First-principles data

DD-PBE0 on HSE06 geometries predicts that interstitial Al in diamond cubic Si (Fd-3m) (charge +2, spin 1/2, about Td symmetry, nucleus: Si with 4 Si at 2.35 to 2.36 Å, 4.54 Å from the atom with the most spin, mean of 12 alike) has an atomic spin population (Voronoi partitioning) of 0.009 electrons.